Ag2InAlTe4 [I-4], Ni on In's site, in the growth that favours it most; r²SCAN+rVV10 with HSE06 band edges; E_form at the VBM (q = +2): 1.74 eV; E_form at the VBM (q = +1): 1.29 eV; E_form at the VBM (q = 0): 1.11 eV; E_form at the VBM (q = -1): 1.64 eV; E_form at the VBM (q = -2): 3.21 eV; E_form at the VBM (q = -3): 5.63 eV
Mg2InSbN4 [Pmn21], Pm on In's site, in equilibrium with the phases into which the crystal would decompose; r²SCAN with HSE06 band edges; E_form at the VBM (q = +1): 0.18 eV; E_form at the VBM (q = 0): 0.35 eV
ZnP2S6 [C2/c], Dy substitutional on Zn, in the growth environment that most promotes this defect; r²SCAN with HSE06 band edges; E_form at the VBM (q = +1): 0.26 eV; E_form at the VBM (q = 0): 1.85 eV; E_form at the VBM (q = -1): 3.63 eV
AlVO4 [I-4], Mg on Al's site, in the growth that favours it most; r²SCAN with HSE06 band edges (remark: further charges may be stable); E_form at the VBM (q = 0): 2.21 eV; E_form at the VBM (q = -1): 3.97 eV
Li3AlN2 [Ia-3], Tm on Li's site, in the growth that favours it most; r²SCAN with HSE06 band edges (remark: further charges may be stable); E_form at the VBM (q = +2): -1.42 eV
Sc3YSe6 [P2_1/m], Se self-interstitial, in the growth environment that most promotes this defect; r²SCAN with HSE06 band edges (remark: further charges may be stable); E_form at the VBM (q = +2): 1.09 eV; E_form at the VBM (q = +1): 1.48 eV; E_form at the VBM (q = 0): 1.77 eV; E_form at the VBM (q = -1): 2.86 eV; E_form at the VBM (q = -2): 3.90 eV
ScSbSe3 [P2_1/m], Se self-interstitial, in the growth environment that most promotes this defect; r²SCAN+rVV10 with HSE06 band edges (remark: further charges may be stable); E_form at the VBM (q = 0): 1.11 eV; E_form at the VBM (q = -2): 2.51 eV
sinoite (Si2ON2), N-on-Si antisite, in the growth environment that most promotes this defect; r²SCAN with HSE06 band edges; E_form at the VBM (q = +1): 8.33 eV; E_form at the VBM (q = 0): 10.38 eV; E_form at the VBM (q = -1): 13.74 eV; E_form at the VBM (q = -2): 17.47 eV; E_form at the VBM (q = -3): 22.05 eV
BeCdSe2 [Pna2_1], interstitial H atom, in the growth environment that most promotes this defect; r²SCAN with HSE06 band edges; E_form at the VBM (q = +1): 0.68 eV; E_form at the VBM (q = -1): 3.96 eV
spinel Ga2ZnO4, Al substitutional on Zn, in the growth environment that most promotes this defect; r²SCAN with HSE06 band edges; E_form at the VBM (q = +1): -3.43 eV; E_form at the VBM (q = 0): 0.94 eV
ZnMg2N2 [I4/mmm], Al substitutional on Mg, μi fixed by the host's decomposition phases; r²SCAN with HSE06 band edges (remark: further charges may be stable); E_form at the VBM (q = +1): -0.08 eV; E_form at the VBM (q = 0): 1.21 eV
Hf2Y2O5Se2 [I4/mmm], N substitutional on Se, in the growth environment that most promotes this defect; r²SCAN with HSE06 band edges (remark: further charges may be stable); E_form at the VBM (q = +1): 3.73 eV; E_form at the VBM (q = 0): 3.28 eV; E_form at the VBM (q = -1): 4.02 eV